{"formula": "ordered Hf0.5Zr0.5O2", "sg": "Pc, No. 7", "case": "Al–H complex (Al_Hf–H_i), polar orthorhombic phase, alternating Hf and Zr (001) layers, charge state 0, C1 symmetry", "xc": "r2SCAN", "bond length r(H–O) in the defect centre [Å]": 0.977, "H...O separation between the hydrogen of the defect and the closest acceptor it points towards [Å]": 1.865, "average distance between the defect Al atom and 3 neighboring O atoms [Å]": 1.913, "net integrated spin magnetization [Bohr magnetons]": 0}